DFT results

rhombohedral strontium lanthanum tantalum oxide (Sr2LaTaO6) [R-3] by DFT-PBEsol -> VRH shear modulus G 47.77 GPa, Hill Young's modulus EH 127.5 GPa, C11 231.3 GPa, C12 114.0 GPa, C13 74.66 GPa
orthorhombic MgIrSn2 intermetallic [Cmcm] by PET-OMat-S (machine-learned potential) -> VRH shear modulus G 35.60 GPa, Hill Young's modulus EH 94.60 GPa, ν_VRH 0.329, vL (polycrystal) 3.933 km s⁻¹, polycrystalline transverse sound velocity 1.987 km s⁻¹, θD from elastic constants 240.8 K
hexagonal KSnBi intermetallic [P63mc] by PET-MAD-S 1.6 (machine-learned potential) -> VRH shear modulus G 12.74 GPa, Hill Young's modulus EH 31.47 GPa, C11 38.13 GPa, C12 13.26 GPa, C13 11.37 GPa, C33 31.31 GPa
orthorhombic barium cadmium oxide (Ba3CdO4) [Cmmm] by MACE-MPA-0 (machine-learned potential) -> VRH shear modulus G 25.92 GPa, Hill Young's modulus EH 65.87 GPa, ν_VRH 0.271, vL (polycrystal) 3.694 km s⁻¹, polycrystalline transverse sound velocity 2.072 km s⁻¹, θD from elastic constants 251.9 K
tetragonal hafnium tungsten oxide (Hf3WO8) [P-4m2] by SevenNet-0 (machine-learned potential) -> VRH shear modulus G 49.95 GPa, Hill Young's modulus EH 135.5 GPa, C11 323.1 GPa, C12 210.3 GPa, C13 61.77 GPa, C33 205.0 GPa
monoclinic MnHf2Se3S3 [Cm] by rVV10 -> VRH shear modulus G 20.83 GPa, Hill Young's modulus EH 52.41 GPa, maximum local spin moment 2.951 μ_B, ν_VRH 0.258
tetragonal Cd2SeO [P-4m2] by MACE-MPA-0 (machine-learned potential) -> VRH shear modulus G 12.08 GPa, Hill Young's modulus EH 33.85 GPa, C11 93.04 GPa, C12 51.45 GPa, C13 55.44 GPa, C33 52.22 GPa
tetragonal Ta4AlPb intermetallic [I422] by PET-OMAD-S (machine-learned potential) -> VRH shear modulus G 66.57 GPa, Hill Young's modulus EH 176.1 GPa, C11 247.5 GPa, C12 122.2 GPa, C13 121.5 GPa, C33 267.5 GPa